Computed values

formula  space group  method  volume [Å³ per atom]
Hf3ScN2S2  #156  BEEF-vdW  14